Calculated properties

monoclinic SnPb₃O₄ (space group Pm), (001) in-plane biaxial strain of -1% by rev-vdW-DF2 => calculated minimum direct energy gap 1.679 eV
YAlO3 (space group R-3c) by GGA-PBE => calculated minimum direct energy gap 5.118 eV